When a (101) thin film of intermetallic MnFe2Al3 (approx. thickness: 8 Å, orientation: {310} (parent cubic basis), substitution: Ga for outermost Al) is calculated with AM05, the work function is 3.96 eV. We ran HSE06 on a (010) slab of orthorhombic gallium niobate (GaNbO4) in Pnc2, No. 30 (9.3 Å thin film) and found that its ionization potential is 9.90 eV. We ran r²SCAN+rVV10 on tetragonal MgMnSe2O8 in I-4m2, No. 119 and found that its largest spin moment on one atom is 4.572 μB. We ran PBEsol on a (101) thin film of intermetallic V2Fe3Al (approx. thickness: 11 Å, orientation: {310} (parent cubic basis), substitution: Co for outermost Fe) and found that its work function is 3.94 eV. When monoclinic intermetallic Rh5Sn in C2/m, No. 12 is calculated with r²SCAN, the volume is 14.7 Å³ per atom. When inverse Heusler Mn2CoSi in F-43m, No. 216 is calculated with PBEsol, the net moment is 0.75 μB per atom. We ran TASK on trigonal sodium thallium chromium chloride NaTl2CrCl6 (11-20) in P-3m1, No. 164 (13.8 Å thin film) and found that its largest spin moment on one atom is 3.194 μB. We ran r²SCAN on Al substituting for Ga in CaRh2GaSi in I4mm (1 in 5) and found that its substitution energy is -0.07 eV. We ran HISS on neutral Cu_Mo (next to 12 Al) in orthorhombic intermetallic WMo3Cu2Al10 in Cmmm, No. 65 (cell size N_atoms = 32) and found that its density of states within about 0.4 eV of the Fermi level is 0.146 states/eV per atom. We ran r²SCAN on a neutral O interstitial in Ba2ScTaO6 in Amm2 (30-atom cell) and found that its largest shift of a host atom is 0.695 Å. We ran PBEsol on Nb5Te in Cmmm and found that its volume is 18.0 Å³ per atom. We ran r²SCAN on Nb_Mo in wolframite-type nickel molybdate (1 in every 4 substituted) and found that its net spin moment of the cell is 7.003 μB and its largest spin moment on one atom is 1.579 μB.